Calculated properties

At the HSE06 hybrid DFT level, YBiSn2O7 (Imma) shows an optical permittivity ε_opt of 4.47, a RI of 2.11, a birefringence magnitude of 0.011, a normal-incidence reflectivity from ε∞ of 0.128 and an αel of 18.6 Å³ per formula unit.